Simulation summary

Al-substituted polar orthorhombic ZrO2 with Al on 6.25% of cation sites and 1.56% of the O sites vacant to compensate it, (111) layer biaxially strained by +2%, one Zr30Al2O63 quasirandom cell, no configurational averaging
functional: r2SCAN+rVV10
remark: the polar phase is strongly distorted
calculated density: 5.763 g/cc
effective phonon frequency of the polar modes: 273 1/cm

3-layer WSe2 slab with the stacking sequence AbA-BaB-AbA, atomic planes listed from the bottom, A/B/C for anions and a/b/c for cations
functional: optB86b-vdW
remark: not checked against measurements
out-of-plane distance between the interfacial atomic planes of layers 1 and 2 from the bottom: 3.188 Å
out-of-plane distance between the interfacial atomic planes of layers 2 and 3 from the bottom: 3.188 Å

H3O⁺-assisted cleavage of the Si–N bond of Si(OH)3-NHSi(OH)3 (a Si3N4 model cluster) by HF in water, associative mechanism, 3 additional explicit waters, preformed etchant complex at 1 mol/L
functional: LC-ωPBE-D3(BJ)/SMD//B3LYP-D4
remark: this method missed its lab check; in ωB97M-V/SMD it lies below a neighboring minimum, so is no barrier from that side
G_rel of the 1st TS (Si–F formation with 2-fold H transfer, 25 °C, separated reactants as reference): 24.0 kJ/mol

Si–H bond cleavage by aqueous NH3 in Si(OSiH3)3-H (a cluster model of the native oxide on Si), plus 3 explicit H2O, etchant conc. 1 M, proceeding associatively
functional: ωB97M-V/C-PCM//B3LYP-D4
remark: this method missed its lab check
largest free energy barrier at 25 °C measured from the reactants or any preceding minimum: 140.4 kJ/mol
lg(k/s⁻¹) per bond from Eyring theory at 25 °C and c(etchant) = 1 mol/L: -11.8

bilayer HfSe2 (antiparallel, AbC AcB stacking), stacking listed bottom to top, anions in uppercase, symmetric dual-gate doping, electronic temperature 300 K, fixed atomic positions, step = top minus bottom vacuum potential, both extrapolated to the midplane between the outermost atoms
functional: rev-vdW-DF2
remark: the same calculation in r2SCAN+rVV10 missed its lab check
potential step at an electron density of 3×10¹³ cm⁻²: 21.4 mV

CH2CH_ads → C2H2_ads + H_ads on silicon-terminated NbSi2(10-12)
functional: optB88-vdW//rev-vdW-DF2
remark: the same calculation in rev-vdW-DF2 missed its lab check; the barrier may be far too high, as the path may not begin at the reactant's lowest pose
ETS − EIS, with the adsorbed reactant as initial state: 0.66 eV

MoO(OH) adsorbed on the Mo (111) facet
functional: RPBE//rev-vdW-DF2
remark: the same calculation in rev-vdW-DF2 missed its lab check
E_form (ref. Mo(s), H2O(g), H2(g)): -2.24 eV

amorphous InGaZnO4, In atom (bonded to 5 O; to 6 O without the defect; 2.51 Å from the defect) at an O vacancy holding two H (charge 0; as two H on metals; the missing O was bonded to 2 In, 1 Ga and 1 Zn; nearest metals Ga at 2.1 Å, In at 2.2 Å, Zn at 2.3 Å, In at 2.5 Å and Zn at 3.2 Å)
functional: LAK on r2SCAN geometries
remark: such values missed their lab check, which had only other elements; a learned potential made the glass; the sign means little, as η is near 1
C_Q (e²qQ/h) of ¹¹⁵In: 289 MHz

Ni(iPr-dad)2 adsorbed on Si-terminated NiSi2(111), iPr-dad: 1,4-diisopropyl-1,4-diazabutadiene
functional: rev-vdW-DF2
remark: this method missed its lab check
E_ads (negative if bound): -1.28 eV
formation energy referenced to solid Ni and gas-phase CH4, NH3 and H2: 14.47 eV

isolated system of one neutral fluorine atom and one neutral barium atom, lowest-energy electronic solution found
functional: scalar-relativistic r2SCAN
highest occupied molecular orbital energy at a separation of 0.2 Å: -2.90 eV
highest occupied molecular orbital energy at a separation of 0.25 Å: -2.87 eV
highest occupied molecular orbital energy at a separation of 0.3 Å: -3.10 eV
highest occupied molecular orbital energy at a separation of 0.35 Å: -2.27 eV
highest occupied molecular orbital energy at a separation of 0.4 Å: -1.93 eV
highest occupied molecular orbital energy at a separation of 0.45 Å: -2.27 eV

gas-phase dissociative ionization e⁻ + SnMe3 → SnMe2⁺ + CH3 + 2 e⁻
functional: PBE0-D3(BJ)//ωB97X-D3(BJ)
remark: not checked against measurements
minimum energy thermochemically required for the reaction at 0 K: 9.26 eV

intermediate that forms as H3PO4 cleaves the Si–O bond of an aqueous Si(OSiH3)(OH)2-OH cluster representing SiO2, 3 further explicit waters, etchant at 1 mol/L, associative path; at this point: adduct
functional: B3LYP-D4/C-PCM
Si–O distance to the leaving group: 2.038 Å

NiPdP [No. 189], at the r2SCAN equilibrium geometry
functional: r2SCAN + Boltzmann transport with a constant mean free path
remark: not checked against measurements
orbital contribution to the transverse MR ratio (3-axis avg., B·λ = 100 T·nm): 2.0 %
orbital contribution to the transverse MR ratio (3-axis avg., B·λ = 1000 T·nm): 51 %
orbital Δρ∥/ρ0 averaged over three axes at Bℓ = 100 T·nm: 1.0 %
orbital Δρ∥/ρ0 averaged over three axes at Bℓ = 1000 T·nm: 21 %

SiF(NH2)3 + H2O reaction yielding NH3 + SiF(OH)(NH2)2 in water, un-ionized molecules at 1 M in pure water, without explicit solvation
functional: DLPNO-CCSD(T)/CBS//B3LYP-D4 plus ωB97M-V/SMD solvation
remark: checked against only a few measurements
change in Gibbs energy on reaction at 25 °C: -47.9 kJ/mol

AlMe2Cl/Ge(100)-(2×1):Cl with one Cl on each dimer atom, coverage 0.78 per nm², reacted: split into AlCH3Cl2 (with Cl from the surface, on Cl) and CH3 (on Ge), 1 Al-C bond opened
functional: RPBE-D3//r2SCAN+rVV10
remark: not checked against measurements; counts from the monomer, though the vapour can be largely dimers; other products may be lower
reactive chemisorption energy, gas-phase reference (negative = exothermic): -1.18 eV

cubic diindium trioxide, interstitial N, charge +1, spin 1, about C1 symmetry, nucleus: In with 6 O at 2.07 to 2.25 Å, 2.94 Å from the atom with the most spin
functional: PBEsol on HSE06 geometries
remark: the isotropic part lacks core polarization
isotropic hyperfine coupling constant a_iso for ¹¹⁵In: 42.2 MHz
anisotropic ¹¹⁵In hyperfine interaction constant b (A∥ = a + 2b): 6.31 MHz

cubic diamond (carbon), substitutional Si, charge 0, atom: C with 3 C at 1.52 Å and 1 Si at 1.72 Å, 1.7 Å from the defect
functional: PBEsol ΔSCF on r2SCAN geometries
remark: such values missed their lab check; r2SCAN's shift here is over 100% off that measured for like bonds
C 1s core-level shift (CLS) referenced to the ideal bulk crystal: -1.14 eV

CuAl [C2/m], Cu on Al's site, site of multiplicity 4 and symmetry m, lowest such form found, cell with β = 125°
functional: RPBE + dilute-defect thermodynamics with r2SCAN vibrations
remark: not checked against measurements
log10 of the equilibrium defect concentration per lattice site at 400 °C in the stoichiometric crystal: -5.1
lg cd at thermal equilibrium, 400 °C, +0.2 at.% Al off stoichiometry, cd per lattice site: -5.7
lg cd at thermal equilibrium, 400 °C, +0.2 at.% Cu off stoichiometry, cd per lattice site: -4.5

LuCu4Al8 [No. 139], at the r2SCAN equilibrium geometry
functional: r2SCAN + Boltzmann transport with a constant mean free path
remark: this method missed its lab check; a component's sign depends on the scattering that is assumed; the bands' parts of the mean Hall coefficient nearly cancel, so unequal scattering could change even its sign
ordinary RH (B ∥ a, B → 0, 295 K): 1.79 ×10⁻¹⁰ m³/C
low-field ordinary Hall coefficient RH at 295 K for B ∥ c: -0.828 ×10⁻¹⁰ m³/C
ordinary Hall effect (OHE) coefficient averaged over orientations at 295 K (weak field, negative for electrons): 0.918 ×10⁻¹⁰ m³/C

wurtzite gallium mononitride [No. 186], interstitial O, charge -1, spin 1/2, about Cs symmetry, nucleus: Ga with 4 N at 1.94 to 2.01 Å and 1 O at 2.11 Å, 1.94 Å from the atom with the most spin, mean of 2 alike
functional: HSE
remark: this charge is never the stable one; the isotropic part lacks core polarization
principal value of A(⁶⁹Ga) closest to zero: -53.1 MHz
intermediate-magnitude principal value of the ⁶⁹Ga hyperfine tensor: -58.6 MHz
largest-magnitude principal value of the ⁶⁹Ga hyperfine tensor: -62.0 MHz

dimerized Si(100)-(2×1) slab bearing one OH per dimer along one side of the row and one H per dimer along the other, reaction MoO2Cl2 → MoOCl2(H)* + O* (in which the surface's Si-Si bond parts, with what it took from the surface in brackets), 1.18 nm² supercell
functional: HSE06-D3(BJ)//r2SCAN+rVV10
remark: r2SCAN+rVV10 missed its lab check on barriers
activation energy Ea referenced to the adsorbed state: 1.13 eV
TS energy relative to separated reactants: 0.08 eV

gas-phase EI fragmentation pathway TiH2Cl + e⁻ → TiH2 + Cl⁺ + 2e⁻
functional: B2GP-PLYP-D3(BJ)//ωB97X-D3(BJ)
remark: not checked against measurements
minimum energy thermochemically required for the reaction at 0 K: 17.60 eV

short-circuited Ru(0001)/Hf0.5Zr0.5O2(111)/Ru(0001) capacitor with a polar Pca2_1 film, 6 cation planes thick, ordered alloy, hcp Ru strained to fit the film, abrupt single-domain model, polarization counted from cubic fluorite, with 1/2 O removed for each outermost cation at its top interface, polarized away from the top interface, planes counted from the interface that the polarization points away from
functional: r2SCAN+rVV10
remark: not checked against measurements
mean Bader charge per cation in cation plane 1: 2.40 e
mean Bader charge per cation in cation plane 2: 2.67 e
mean Bader charge per cation in cation plane 3: 2.67 e
mean Bader charge per cation in cation plane 4: 2.67 e
mean Bader charge per cation in cation plane 5: 2.67 e
mean Bader charge per cation in cation plane 6: 2.51 e

clean Ru(0001), reaction Hf(OtBu)4 → C16H35HfO4* + H* (by C-H scission; Hf(OtBu)4 = tetrakis(tert-butoxo)hafnium) at a full inhibitor layer of (dimethylamino)trimethylsilane (bound by SiMe3(NMe2) → SiC5H14N* + ½ H2; 1.9 per nm²), 1.57 nm² supercell
functional: rev-vdW-DF2//r2SCAN+rVV10
remark: not checked against measurements; the inhibitors move aside, over an unknown barrier
reaction energy to the adsorbed products, relative to the separated reactants: -0.07 eV